Formula, Symmetry, Method, Remark, Result
monoclinic CdCl₈HgPdRb₂, "Cm, #8", PET-OMat-S (machine-learned potential), doubtful: the cell and its end members may not have kept one structure, energy of mixing from Rb2PdHg2Cl8 and Rb2PdCd2Cl8 in the C2/m structure 4.241 meV/atom
orthorhombic RuTa₅, "Cmmm, #65", r2SCAN+SOC, -, density of states within about 0.2 eV of the Fermi level 0.788 states/eV per atom
InGaS2, C2/c, DFT-PBEsol, -, formation energy -0.56 eV per atom
full-Heusler Fe₂GeTi, -, hybrid DFT (HSE06), -, calculated band gap 1.77 eV